{"compound": "AgCoTe4", "space_group": "C2/m", "method": "r²SCAN+rVV10", "ε″ (interband, 0.5 eV)": 21, "ε″ (interband, 0.75 eV)": 25, "ε″ (interband, 1 eV)": 43, "ε″ (interband, 1.25 eV)": 38, "ε″ (interband, 1.5 eV)": 38, "ε″ (interband, 2 eV)": 26}
{"compound": "Mg3ZnGa12", "space_group": "P4/mmm", "method": "r2SCAN meta-GGA", "ε″ (interband, 0.5 eV)": 145, "ε″ (interband, 0.75 eV)": 175, "ε″ (interband, 1 eV)": 138, "ε″ (interband, 1.25 eV)": 69, "ε″ (interband, 1.5 eV)": 38, "ε″ (interband, 2 eV)": 19}
{"compound": "Sr2Ni2Cu", "space_group": "Immm", "method": "r2SCAN meta-GGA", "ε″ (interband, 3 eV)": 9.0, "ε″ (interband, 5 eV)": 3.7}
{"compound": "La6Zn5Ge", "space_group": "Cmmm", "method": "r2SCAN meta-GGA", "ε″ (interband, 3 eV)": 11, "ε″ (interband, 5 eV)": 5.4}
{"compound": "Hf3Se4", "space_group": "P63/m", "method": "r2SCAN meta-GGA", "ε″ (interband, 3 eV)": 5.5, "ε″ (interband, 5 eV)": 6.5}
{"compound": "YNi2In3", "space_group": "P6/mmm", "method": "r2SCAN meta-GGA", "ε″ (interband, 0.5 eV)": 49, "ε″ (interband, 0.75 eV)": 18, "ε″ (interband, 1 eV)": 12, "ε″ (interband, 1.25 eV)": 10, "ε″ (interband, 1.5 eV)": 12, "ε″ (interband, 2 eV)": 16}
{"compound": "Ti2Rh3Zn2", "space_group": "C2/m", "method": "r2SCAN meta-GGA", "ε″ (interband, 0.5 eV)": 14, "ε″ (interband, 0.75 eV)": 32, "ε″ (interband, 1 eV)": 31, "ε″ (interband, 1.25 eV)": 31, "ε″ (interband, 1.5 eV)": 27, "ε″ (interband, 2 eV)": 21}
{"compound": "ScRhAuZn", "space_group": "I-4m2", "method": "r2SCAN meta-GGA", "ε″ (interband, 3 eV)": 15, "ε″ (interband, 5 eV)": 9.4}
{"compound": "URuGa", "space_group": "P-62m", "method": "r2SCAN meta-GGA", "ε″ (interband, 3 eV)": 21, "ε″ (interband, 5 eV)": 11}
{"compound": "Sc6Ir5Cu", "space_group": "Cmmm", "method": "r2SCAN meta-GGA", "ε″ (interband, 0.5 eV)": 89, "ε″ (interband, 0.75 eV)": 76, "ε″ (interband, 1 eV)": 54, "ε″ (interband, 1.25 eV)": 34, "ε″ (interband, 1.5 eV)": 21, "ε″ (interband, 2 eV)": 12}
{"compound": "V6ReOs", "space_group": "P4/mmm", "method": "r2SCAN meta-GGA", "ε″ (interband, 0.5 eV)": 59, "ε″ (interband, 0.75 eV)": 32, "ε″ (interband, 1 eV)": 38, "ε″ (interband, 1.25 eV)": 38, "ε″ (interband, 1.5 eV)": 29, "ε″ (interband, 2 eV)": 26}
{"compound": "Ag9ZnGa2", "space_group": "P4/mmm", "method": "r2SCAN meta-GGA", "ε″ (interband, 0.5 eV)": 79, "ε″ (interband, 0.75 eV)": 44, "ε″ (interband, 1 eV)": 27, "ε″ (interband, 1.25 eV)": 19, "ε″ (interband, 1.5 eV)": 10, "ε″ (interband, 2 eV)": 5.8}